DFT results

Compound & Symmetry & Case & Method & Remark & Result \\
\hline
CaBiO3 & R-3 & - & Hartree-Fock & - & onset of strong absorption (10 per μm) 8.674 eV; reflectance at 589 nm 8.228 %; refractive index at 589 nm 1.804; extinction coefficient at 589 nm 0.000; refractive index at 193 nm 1.995; extinction coefficient at 193 nm 0.000 \\
C$_3$Se$_8$ & P-1, #2 & - & rev-vdW-DF2 & - & energy of formation 0.4 eV/atom \\
intermetallic Pd$_8$Mn & I4/mmm, #139 & - & AM05 & - & density of states within about 0.2 eV of the Fermi level 1.425 states/eV per atom; spin polarisation near the Fermi level 10.81 %; largest spin moment on one atom 3.848 μB \\
thallium copper selenide (TlCu$_3$Se$_2$) & C2/m, #12 & under biaxial strain of +3% in the (001) plane & r²SCAN50 & - & calculated band gap 3.4 eV \\
intermetallic CoPt$_2$Cu$_2$ & P-3m1, #164 & -2.4% axial strain in the [0001] direction & EAM (force field) & - & energy relative to the unstrained cell 4.410 meV/atom; uniaxial stress, positive in tension -4.749 GPa \\
LaSnO2Br & Fmm2 & - & PBEsol & - & density 6.402 g/cm³; mean distance to the nearest neighbour 2.473 Å; lattice constant a 5.656 Å; lattice constant b 17.05 Å; lattice constant c 11.93 Å \\
Ag2MgSiTe4 & I-4, No. 82 & - & HSE06 & - & density 5.155 g/cm³; mean distance to the nearest neighbour 2.631 Å; lattice constant a 6.385 Å; lattice constant c 12.30 Å; mean distance from the Mg site to its 4 nearest neighbours 2.788 Å \\
calcium lead sulfide (CaPb$_2$S$_3$) & P-3m1, #164 & - & HISS & - & calculated band gap 1.9 eV \\
barium nickel sulfide (Ba$_6$Ni$_5$S$_{15}$) & R32, #155 & - & LDA & doubtful: it includes the strain energy of another functional's geometry & energy of formation -1.2 eV/atom \\
intermetallic Ca$_2$Cu$_3$Ga & R-3m, #166 & - & r²SCAN+rVV10 & - & energy of formation -0.2 eV/atom \\
intermetallic Fe$_3$Sn$_2$ & R-3m, #166 & under biaxial strain of +1.5% in the (0001) plane & PBEsol+DMFT & - & largest lasting moment of a d shell in the paramagnet 1.514 μB; largest instantaneous moment of a d shell 2.189 μB; mass enhancement of the quasiparticles 3.681 \\
lead tin zinc selenide (Pb$_5$SnZnSe$_7$) & R3m, #160 & - & vdW-DF-C09 & - & volume 27 Å³/atom \\
ZrP2O6H2 & P-3m1 & on the lattice of ZrP2O6F2 & r²SCAN+D3(BJ) & - & shear modulus (Hill average) 20.64 GPa; Young's modulus (Hill average) 49.82 GPa; elastic constant C11 158.0 GPa; elastic constant C12 49.54 GPa; elastic constant C13 5.67 GPa \\
mercury cadmium telluride (Hg$_2$Cd$_3$Te$_5$) & R3m, #160 & - & PET-MAD-S 1.6 (machine-learned potential) & - & energy of formation -0.4 eV/atom \\
intermetallic FePtPdNi & Pmm2, #25 & -3.6% biaxial strain in (100), no Poisson relaxation & PBEsol & - & calculated band gap 0.0 eV \\
C6H4ClNO & P21 & at 1.5 GPa & HSE06+D3(BJ) & - & calculated band gap 2.6 eV \\